Computed values

Q: What does PBEsol on HSE06 geometries give for the Ti_i defect in diamond-cubic Ge (at the measured lattice, charge +2, spin 1, about C3v symmetry, nucleus: Ge with 4 Ge at 2.44 to 2.45 Å, 5.02 Å from the atom with the most spin, mean of 3 alike) (remark: the isotropic part lacks core polarization)?
A: The isotropic ⁷³Ge hyperfine constant is -8.50 MHz and the uniaxial part (A∥ − A_iso)/2 of the Ge-73 hyperfine tensor is -0.08 MHz.

Task: estimate the hybrid DFT (HSE06) result for the Mg_Ge defect in hexagonal GeO2 (charge -1, spin 1/2, about C2 symmetry, nucleus: Ge with 4 O at 1.74 to 1.75 Å, 3.74 Å from the atom with the most spin, mean of 2 alike) (remark: the isotropic part lacks core polarization).
Answer: isotropic ⁷³Ge hyperfine constant 0.53 MHz and uniaxial part (A∥ − A_iso)/2 of the Ge-73 hyperfine tensor -0.03 MHz

Q: What does PBEsol on HSE06 geometries give for Sn on Ge's site next to a vacancy of Si in zinc-blende SiGe (F-43m) (an ordered alloy, charge 0, spin 1, about C3v symmetry, nucleus: Ge with 4 Si at 2.40 to 2.44 Å, 4.04 Å from the atom with the most spin, mean of 3 alike) (remark: the ground state is unsure; probably depends on the cell's size; the isotropic part lacks core polarization)?
A: The isotropic ⁷³Ge hyperfine constant is -2.11 MHz and the uniaxial part (A∥ − A_iso)/2 of the Ge-73 hyperfine tensor is -0.54 MHz.